HSE06 gives P on N's site in wurtzite GaN (space group P63mc) (charge +1, spin 1/2, about C1 symmetry, nucleus: Ga with 4 N at 1.92 to 1.97 Å, 4.98 Å from the atom with the most spin) (remark: the isotropic part lacks core polarization) a principal ⁶⁹Ga hyperfine value (smallest in size) of -17.3 MHz, a principal ⁶⁹Ga hyperfine value (middle in size) of -30.2 MHz and a principal ⁶⁹Ga hyperfine value (largest in size) of -31.5 MHz.

HSE06 predicts that a vacant Ga site in β-Ga2O3 (charge +1, spin 1, on the Ga site with 4 O at a mean 1.84 Å, about C1 symmetry, nucleus: Ga with 5 O at 1.88 to 2.05 Å, part of the defect, 3.5 Å from the atom with the most spin) (remark: a lower, rearranged state exists; the state is in doubt; the isotropic part lacks core polarization) has a principal ⁶⁹Ga hyperfine value (smallest in size) of -2.19 MHz, a principal ⁶⁹Ga hyperfine value (middle in size) of -3.36 MHz and a principal ⁶⁹Ga hyperfine value (largest in size) of -3.38 MHz.